Cd2SSe (I-42d), (110) surface, 4.2 Å film / vdW-DF-cx (remark: doubtful: it includes the strain energy of another functional's geometry) / surface energy: 0.44 J/m2
VMo2CrN4(11-20) slab (#187), d_slab = 4.1 Å / MACE-MPA-0 (machine-learned potential) / surface energy: 2.07 J/m2
Ru2Ni2Cu(110) slab (#139), d_slab = 7.4 Å / LDA (VWN) (remark: doubtful: it includes the strain energy of another functional's geometry) / surface energy: 2.97 J/m2
NiCu2Al3(110) slab (#123), d_slab = 10.4 Å / r2SCAN+rVV10 / surface energy: 1.48 J/m2
LaIrAl3(100) slab (#107), d_slab = 10.7 Å / r2SCAN / surface energy: 1.42 J/m2
ZrPd5Ag2(100) slab (#139), d_slab = 10.1 Å / HSE12 (remark: doubtful: it includes the strain energy of another functional's geometry) / surface energy: 1.44 J/m2
MgScZr2(110) slab (#25), d_slab = 10.3 Å / r2SCAN / surface energy: 1.41 J/m2
W3CrB4(100) slab (#44), d_slab = 4.6 Å / r2SCAN / surface energy: 3.70 J/m2